## B4N3As (P3m1), +1.2% biaxial strain in the (0001) plane
SCAN results
density of states within about 0.2 eV of the Fermi energy: 0.124 states/eV per atom

## CsRbHgGeSe4 (I-4)
PET-OMAD-S (machine-learned potential) results
remark: doubtful: the cell is unstable against strain in DFT
c11: 38.97 GPa
c12: 26.75 GPa
c13: 14.50 GPa
c33: 20.81 GPa
c44: 6.46 GPa

## Ta3AlC2 MAX phase, at 4 GPa
LDA results
density of states within about 0.4 eV of the Fermi energy: 0.188 states/eV per atom

## Cd2Zn2S3Se (Pm), on the lattice of Mg2Zn2S3Se
HSE06 results
calculated minimum direct energy gap: 2.577 eV